DFT results

According to rev-vdW-DF2, Ni(CH2CHCH2)Cp adsorbed on Ni/Si-terminated NiSi(111) has a shortest interfacial Ni–Si bond, adsorbate Ni to surface Si of 2.31 Å, a shortest interfacial C–Si bond, adsorbate C to surface Si of 1.91 Å, a maximum Ni-C bond length within the adsorbate of 2.20 Å and a longest C–C bond in the adsorbed species of 1.50 Å.
At the rev-vdW-DF2 level, Ni(CH3NC(CH3)NCH2)(Me-amd) adsorbed on Ni-terminated δ-Ni2Si(100) (axes b < a < c) (Me-amd: N,N'-dimethylacetamidinate) shows a shortest interfacial Ni–Si bond, adsorbate Ni to surface Si of 2.19 Å, a nearest-neighbor distance from adsorbate Ni to surface Ni of 2.50 Å, a shortest interfacial C–Ni bond, adsorbate C to surface Ni of 1.99 Å, a shortest interfacial N–Si bond, adsorbate N to surface Si of 1.85 Å, a shortest interfacial N–Ni bond, adsorbate N to surface Ni of 1.91 Å and a maximum Ni-N bond length within the adsorbate of 2.19 Å.